r²SCAN run on HgTm (Pm3̄m) finished: magnetic moment = 0.8 Bohr magnetons per atom
vdW-DF2 run on ordered Mg₀.₅Hg₀.₅Se (P3m1) finished: elastic constant C33 = 67.25 GPa, elastic constant C44 = 10.10 GPa